Q: What does r2SCAN+rVV10 give for the (0 0 1) surface of Bi₄Cs₅ (C2/m, No. 12)?
A: The surface energy γ is 0.24 J/m^2.

Task: estimate the r2SCAN+rVV10 result for the (1 1 0) surface of IrMoTi₂ (Fm3̄m, No. 225).
Answer: electron work function 4.52 eV